Simulation summary

- film of SrGe on H-terminated diamond(110): r2SCAN with HSE06 band edges (remark: this method failed its lab check) n-type SBH 3.30 eV, p-type SBH 2.00 eV
- WN(10$\bar{1}$0) on top of InPS$_{4}$(100): r2SCAN+rVV10 with HSE06 band edges (remark: this method failed a lab check: a barrier's change between two metals on one substrate) n-type SBH 1.23 eV, p-type SBH 2.24 eV
- NiAs(10$\bar{1}$0) on top of CaMnO$_{3}$(100): r2SCAN+rVV10 with HSE06 band edges (remark: this method failed a lab check: a barrier's change between two metals on one substrate) n-type SBH -0.28 eV, p-type SBH 2.19 eV
- film of V$_{3}$Si on Si(001), with Zr segregated at the interface: r2SCAN with HSE06 band edges (remark: this method failed its lab check) n-type SBH 0.38 eV, p-type SBH 0.74 eV
- film of Nb$_{3}$Au$_{2}$ on CdZnTe$_{2}$(001): r2SCAN with HSE06 band edges (remark: this method failed its lab check) n-type SBH 0.63 eV, p-type SBH 0.85 eV
- In(101)/Li-terminated LiAlO$_{2}$(101) interface: r2SCAN+rVV10 with HSE06 band edges n-type SBH 2.26 eV
- Cu(111) on HfO2(100) (polar orthorhombic hafnia structure): r2SCAN+rVV10 with HSE06 band edges n-type SBH 1.88 eV
- TmMg(110) on top of Lu$_{2}$O$_{3}$(110): r2SCAN+rVV10 with HSE06 band edges (remark: this method failed a lab check: a barrier's change between two metals on one substrate; 4f levels left out) n-type SBH 0.99 eV, p-type SBH 4.73 eV
- film of ScRh on 3C-SiC(110): r2SCAN with HSE06 band edges (remark: this method failed its lab check) n-type SBH -0.02 eV, p-type SBH 2.24 eV
- film of Mo on α-Ga$_{2}$O$_{3}$(0001): r2SCAN with HSE06 band edges (remark: this method failed its lab check) n-type SBH -0.17 eV, p-type SBH 4.80 eV
- film of Hf$_{3}$Ge$_{2}$ on c-BN(001): r2SCAN with HSE06 band edges (remark: this method failed its lab check) n-type SBH 2.68 eV, p-type SBH 3.10 eV
- film of LuSi on ZnO(10$\bar{1}$0): r2SCAN with HSE06 band edges (remark: this method failed its lab check) n-type SBH -0.42 eV, p-type SBH 2.92 eV